Computed values

compound & space group & functional & net magnetization [μB/atom] \\
\hline
ZnAg2Gd & Fm-3m & r2SCAN & 1.91 \\
GaNaTe2 & I4/mcm & HSEsol & 0.00 \\
rock-salt lanthanum monotelluride & - & PBE & 0.00 \\
monoclinic ferric phosphate & P21/c & r²SCAN+U & 0.00 \\
FeCrScSi2 & I-4m2 & r2SCAN & 0.00 \\
PbFCl-type europium oxychloride & P4/nmm & PBE & 2.00 \\
BeB3O5F & Pc & r2SCAN & 0.00 \\
GaTiCu2 & Fm-3m & r²SCANh & 0.00 \\